Computed values

Compound; Symmetry; System; Theory; Lowest optical phonon frequency at Γ (imaginary shown as negative) [cm⁻¹]
RbPb2PBr2; P-6m2; +2% biaxial strain in the (0001) plane; PBE; 26.07